a stepped V(110) surface with a single Hf adatom at a close-packed step was studied in RPBE, where its step-foot site energy referenced to the terrace equals -0.909 eV. Within LAK with a full core hole on r2SCAN geometries, an O atom (neighbours Zn at 1.99 Å (which has 4 O), Zn at 2.03 Å (4 O), Zn at 2.05 Å (4 O), In at 2.11 Å (5 O)) in amorphous 1:3:2 indium-gallium-zinc oxide (defect-free, quenched sample 5, 1 eV broadening, energy scale calibrated to ZnO's measured peak) (remark: not checked against measurements; a learned potential made the glass) is found to have an O K-edge XAS peak cross-section (1st of 3 peaks) of 0.88 Mb, a X-ray absorption cross-section σ at the 2nd of 3 O K-edge peaks of 0.89 Mb and an oxygen K-edge X-ray absorption cross section at peak 3 of 3 of 0.43 Mb. Within r2SCAN, a Zn atom (bonded to 5 O; 3.78 Å from the defect) at an O vacancy holding one H (charge +1; as H on metal; the missing O was bonded to 2 In and 2 Zn; nearest metals Zn at 2.0 Å, In at 2.1 Å, Zn at 2.1 Å, In at 2.5 Å and Zn at 2.9 Å) in amorphous In-Zn-O with In:Zn = 1:2 (remark: such values missed their lab check; a learned potential made the glass) is found to have a ⁶⁷Zn C_Q of 18.1 MHz and an EFG tensor asymmetry of 0.66. The band of the bend of OH bonded to Si (mixed with the Si-O stretch of OH bonded to Si; 3 modes per cell) at the reacting site after the step O-H* + MoCl5 → O-MoCl4* + HCl on hydroxylated (101) face of α-cristobalite SiO2 with 4.9 OH nm⁻² present as single silanols (1.6 nm² cell) was studied in PBEsol (remark: such values missed their lab check in r2SCAN+rVV10; the product may have lower forms), where its harmonic band position averaged over modes with intensities as weights equals 856 cm^-1. Within HISS + one-dimensional multiphonon theory with HSE06 coupling, Hf on Ga's site next to a vacancy of Ga in β-Ga2O3 (C2/m) (on the Ga site with 4 O neighbours at a mean 1.84 Å and the Ga site with 4 O neighbours at a mean 1.84 Å, net spin 1 μB at charge -1 and 0 μB at charge -2, in a metastable form at charge -2) (remark: it has rearranged away from the named sites; one charge is never the lowest (negative U); such values missed their lab check badly, and real capture can be far faster) is found to have a direct multiphonon electron capture cross-section at room temperature, charge state -1 of 5.1e-20 cm². Within HSE06 at r2SCAN's lattice, a nearest-neighbor N_O–Ta_Hf pair in hafnium oxide (Pca21, #29) (charge +1, at a 3-fold site of O, C1 symmetry) is found to have a nitrogen–tantalum bond distance in the defect center of 1.999 Å. Within RPBE//rev-vdW-DF2, the reaction cyclo[C(CH2CH3)CH2CH2CHCH]* → EtCpH* + H* on Al/Ru-terminated RuAl(110) (EtCpH: 1-ethylcyclopentadiene) (remark: not checked against measurements) is found to have a ΔE_rxn (species adsorbed separately) of -0.26 eV. the gas-phase exchange Ru(CH2CHCH2)2(cod) + Al(CH3)3 = Ru(CH2CHCH2)(CH3)(cod) + Al(CH2CHCH2)(CH3)2 (cod: 1,5-cyclooctadiene) was studied in PBE0-D3(BJ)//ωB97X-D3(BJ) (remark: not checked against measurements), where its enthalpy of reaction at 298 K equals 119.9 kJ mol⁻¹. Within transition-state theory with Eckart tunneling on PBE0-D3(BJ)//ωB97X-D3(BJ), Mo(OH)Cl4 + H2O → Mo(OH)2Cl3 + HCl (gas-phase protonolysis) (remark: the same calculation in ωB97M-V missed its lab check on rates) is found to have a log₁₀ of the second-order rate constant (cm³ molecule⁻¹ s⁻¹) in the infinite-pressure limit at 100 °C of -15.2, a log₁₀ of the second-order rate constant (cm³ molecule⁻¹ s⁻¹) in the infinite-pressure limit at 200 °C of -14.9, a log₁₀ of the second-order rate constant (cm³ molecule⁻¹ s⁻¹) in the infinite-pressure limit at 300 °C of -14.7 and a log₁₀ of the second-order rate constant (cm³ molecule⁻¹ s⁻¹) in the infinite-pressure limit at 400 °C of -14.5. the solution-phase Si-Si bond oxidation of SiF3-SiH2SiH3 (Si cluster model, oxidizer: H2O2, solvent: water) (3 further explicit waters, etchant at 1 mol/L, multistep oxidation) was studied in DLPNO-CCSD(T)/CBS//B3LYP-D4 plus ωB97M-V/SMD solvation (remark: this method missed its lab check), where its Gibbs free energy of the reactant complex relative to the separated reactants at 25 °C equals 33.1 kJ mol⁻¹, its Gibbs free energy change at 25 °C from the separated reactants to transition state 1 (Si-O bond-forming step) equals 39.8 kJ mol⁻¹, its Gibbs free energy of the first intermediate (adduct) relative to the separated reactants at 25 °C equals 37.0 kJ mol⁻¹, its Gibbs energy ΔG of the 2nd intermediate (addition complex) relative to the infinitely separated reactants at 25 °C equals 41.7 kJ mol⁻¹, its relative Gibbs free energy G_rel of TS3 versus separated reactants, Si-O formation, Si-Si and O-O bond breaking and H transfer, 25 °C equals 61.0 kJ mol⁻¹ and its Gibbs free energy of the product complex relative to the separated reactants at 25 °C equals -506.1 kJ mol⁻¹. Within r2SCAN, O on C's site near the interface of SiO2 on the polar faces of 4H-SiC (4.2 Å into the 4H-SiC from interface 1, the Si face, (0001), of 4H-SiC against SiO2) (remark: one site in one model; shallow levels aren't counted) is found to have a thermodynamically stable charge state with EF at the 4H-SiC valence band maximum of 2 e and a stable charge state for EF at the 4H-SiC conduction band minimum of 0.00 e. A Cl atom (bonded to Ta, and to Si of the surface; Cl-Ta 2.45 Å, Cl-surface Si 2.24 Å; one of 2 alike) of intact adsorbed TaCl5 on beta-Si3N4 (0001) (clean surface) (coverage 0.67 per nm²) was studied in PBEsol ΔSCF on r2SCAN+rVV10 geometries (remark: its lab check passed, but had no case like this; the surface is metastable, as it has a lower form; partly dissociated, with a bond stretched by over 18%), where its Cl 2p3/2 binding energy (referenced to the vacuum level of the adsorbate-free surface, calibrated to one measured line) equals 205.96 eV. Within PBEsol ΔSCF on r2SCAN geometries, a nearest-neighbor Al_Si–F_O pair in zirconium silicate (I41/amd, #141) (charge 0, atom: F with 1 Al at 1.76 Å and 2 Zr at 2.21 to 2.44 Å, part of the defect) (remark: such values missed their lab check, which had only other elements) is found to have a F 1s XPS chemical shift vs. F on the O site (q = +1) of -1.08 eV. A Zn_C center in cubic diamond (carbon) (charge +1, spin 3/2, about Td symmetry) was studied in DD-PBE0 on HSE06 geometries, where its summed spin population Σρ(C) equals 2.66 electrons and its summed spin population Σρ(Zn) equals 0.34 electrons. An O atom (bonded to 3 In and 1 Ga; 2.70 Å from the defect) at an O vacancy holding two H (charge +2; as one H on metal and a hydroxyl; the missing O was bonded to 3 In and 1 Ga; nearest metals Ga at 1.8 Å, In at 2.2 Å, In at 2.5 Å, In at 2.8 Å and In at 3.6 Å) in amorphous 10:1:1 indium-gallium-zinc oxide was studied in HSE06 on r2SCAN geometries (remark: such values missed their lab check; a learned potential made the glass; includes a lasting rearrangement of the glass), where its NQCC C_Q for ¹⁷O equals -2.95 MHz. the gas-phase protolysis TaH3Cp2 + CH3C(O)OH → TaH3(CH3C(O)O)Cp + CpH was studied in PBE0-D3(BJ)//ωB97X-D3(BJ) (remark: the same calculation in ωB97M-V missed its lab check on transition metals' reaction enthalpies), where its enthalpy of reaction at 298 K equals 80.9 kJ mol⁻¹.